| crystal | symmetry | functional | volume [Å³ per atom] |
|---|---|---|---|
| Zn3GaN | Pm-3m | PET-OMAD-S (machine-learned potential) | 14.0 |
| V3AlC2 | P6_3/mmc | PBEsol | 10.7 |